{"formula": "fluorite-type CoSi2", "sg": "Fm-3m", "xc": "r²SCAN", "450 nm reflectance [%]": 33, "550 nm reflectance [%]": 25, "633 nm reflectance [%]": 24, "650 nm reflectance [%]": 29}
{"formula": "Ga₂Te₂Se", "sg": "Cc, monoclinic", "xc": "r²SCAN+rVV10", "avg. Bader charge (Ga) [e]": 0.80, "avg. Bader charge (Te) [e]": -0.45, "avg. Bader charge (Se) [e]": -0.71}
{"formula": "ordered ZrZnIn₀.₅Al₀.₅", "sg": "P6̄m2, hexagonal", "xc": "r²SCAN", "shortest Zn–Al distance [angstrom]": 2.56, "shortest Zn–In distance [angstrom]": 2.56, "shortest Zr–Zn distance [angstrom]": 3.00}
{"formula": "C₁₉H₁₂ClN₅O₂S", "sg": "P1̄, triclinic", "xc": "r²SCAN+rVV10", "hull distance [meV per atom]": 327, "cohesive energy (E_coh) [eV per atom]": 5.22, "ρ_calc [g/cm3]": 1.63}
{"formula": "Ca-Mg-Pt compound Ca₈Mg₂Pt", "sg": "C2/m, monoclinic", "xc": "r²SCAN", "450 nm reflectance [%]": 50, "550 nm reflectance [%]": 66, "633 nm reflectance [%]": 70, "650 nm reflectance [%]": 71}
{"formula": "silver selenide AgSe", "sg": "C2/c, monoclinic", "xc": "r²SCAN", "Im ε_inter at ħω = 3 eV": 2.4, "Im ε_inter at ħω = 5 eV": 6.2}
{"formula": "ScPtBi", "sg": "F-43m", "xc": "r²SCAN", "B/G": 2.29, "compressional wave velocity [km s⁻¹]": 3.99, "shear wave velocity [km s⁻¹]": 2.10, "average sound velocity [km s⁻¹]": 2.34, "Debye temperature T_D [K]": 246, "κ_L,min [W m-1 K-1]": 0.57}
{"formula": "InCrO₄Cl", "sg": "C2/m, monoclinic", "xc": "HSE", "computed min. direct gap [eV]": 3.73, "computed band-gap energy (incl. SOC) [eV]": 3.61}
{"formula": "Ta-Nb-Pd compound Ta₄Nb₄Pd", "sg": "I4/mmm, tetragonal", "xc": "r²SCAN", "450 nm reflectance [%]": 55, "550 nm reflectance [%]": 60, "633 nm reflectance [%]": 65, "650 nm reflectance [%]": 65}
{"formula": "Rh-Ir-Pt compound Rh₅IrPt₂", "sg": "I4/mmm, tetragonal", "xc": "r²SCAN", "avg. Bader charge (Rh) [e]": 0.11, "avg. Bader charge (Ir) [e]": -0.12, "avg. Bader charge (Pt) [e]": -0.23}
{"formula": "strontium nickel cobalt fluoride SrNiCoF₆", "sg": "P3̄1c, trigonal", "xc": "r²SCAN+U", "enthalpy of formation [eV per atom]": -2.95}
{"formula": "copper iron oxide Cu₅FeO₈", "sg": "F4̄3m, cubic", "xc": "r²SCAN+U", "per-atom electron population of the occupied Cu(3d) states": 9.1, "occupied Cu 3d band center relative to the valence band maximum [eV]": -4.31, "per-atom electron population of the occupied Fe(3d) states": 5.7, "occupied Fe 3d band center relative to the valence band maximum [eV]": -6.07, "per-atom electron population of the occupied O(2p) states": 5.1, "occupied O 2p band center relative to the valence band maximum [eV]": -3.71}
{"formula": "iron silicide Fe₇Si", "sg": "I4/mmm, tetragonal", "xc": "r²SCAN", "volume per atom [Å³/atom]": 11.5}
{"formula": "La-Mg-Pt compound LaMg₃Pt", "sg": "P2₁/m, monoclinic", "xc": "r²SCAN", "abs. cross section per particle volume (small sphere in water, 400–700 nm) [μm²/μm³]": 22, "abs. cross section per particle volume (small sphere in water, 700–1350 nm) [μm²/μm³]": 4.4}
{"formula": "YRhPdGe2", "sg": "P4/nmm", "xc": "r²SCAN", "single-crystal elastic constant C11 [GPa]": 188, "single-crystal elastic constant C12 [GPa]": 110, "single-crystal elastic constant C13 [GPa]": 120, "single-crystal elastic constant C33 [GPa]": 174, "single-crystal elastic constant C44 [GPa]": 40.4, "single-crystal elastic constant C66 [GPa]": 70.3}
{"formula": "PbZr(PO₄)₂", "sg": "C2/m, monoclinic", "xc": "r²SCAN", "shortest P–O distance [angstrom]": 1.51, "shortest Zr–O distance [angstrom]": 2.03, "shortest Pb–O distance [angstrom]": 2.60}
{"formula": "C4H14MgN2O10P2", "sg": "P21", "xc": "HSE", "computed E_g [eV]": 5.71}
{"formula": "BaRh₆Ge₃Si", "sg": "P6̄m2, hexagonal", "xc": "r²SCAN", "Im ε_inter at ħω = 0.5 eV": 37, "Im ε_inter at ħω = 0.75 eV": 47, "Im ε_inter at ħω = 1 eV": 36, "Im ε_inter at ħω = 1.25 eV": 27, "Im ε_inter at ħω = 1.5 eV": 26, "Im ε_inter at ħω = 2 eV": 24}
{"formula": "magnesium manganese phosphide MgMn₄P₂", "sg": "Cmmm, orthorhombic", "xc": "r²SCAN", "average Bader volume of Mg [Å³]": 6.8, "average Bader volume of Mn [Å³]": 13.5, "average Bader volume of P [Å³]": 21.8}
{"formula": "Ag-Au-Zn compound Ag₂Au₂Zn₇", "sg": "C2/m, monoclinic", "xc": "r²SCAN", "real part of the relative permittivity at 633 nm": -20, "imaginary part of the relative permittivity at 633 nm": 18}
{"formula": "rubidium sodium molybdenum oxide RbNaMo₃O₁₀", "sg": "Pnma, orthorhombic", "xc": "r²SCAN", "per-atom electron population of the occupied Rb(4p) states": 6.0, "occupied Rb 4p band center relative to the valence band maximum [eV]": -7.99, "per-atom electron population of the occupied Mo(4d) states": 3.4, "occupied Mo 4d band center relative to the valence band maximum [eV]": -3.71, "per-atom electron population of the occupied O(2p) states": 4.7, "occupied O 2p band center relative to the valence band maximum [eV]": -2.02}
{"formula": "Ca-Mg-Ag compound Ca₃Mg₂Ag₆", "sg": "Im3̄m, cubic", "xc": "r²SCAN", "N(E_F) [per eV per atom]": 0.41}
{"formula": "V-Ru compound V₃Ru", "sg": "Immm, orthorhombic", "xc": "r²SCAN", "ω_p [eV]": 5.61, "root-mean-square Fermi velocity [×10⁵ m/s]": 5.02, "product of resistivity and mean free path [×10⁻¹⁶ Ω m²]": 8.78, "minimum unscreened plasma frequency [eV]": 5.38, "plasma frequency along the direction where it is highest [eV]": 5.77, "product of bulk resistivity and mean free path (ρ_0λ) along the optimal axis [×10⁻¹⁶ Ω m²]": 8.35}
{"formula": "ordered YPt₂In₀.₅Ga₁.₅", "sg": "P4̄m2, tetragonal", "xc": "r²SCAN", "shortest Pt–Ga distance [angstrom]": 2.43, "shortest Pt–In distance [angstrom]": 2.70, "shortest Y–Pt distance [angstrom]": 3.11}